Computed values

orthorhombic MoCo₅ [Cmmm] by MACE-MPA-0 (machine-learned potential) => bulk modulus 206 GPa
monoclinic Ga₃AlN₂As₂ [Cm], on the lattice of Ga3AlN2P2 by PET-OMAD-S (machine-learned potential) => lowest optical phonon at the zone centre (negative if imaginary) 44.30 cm⁻¹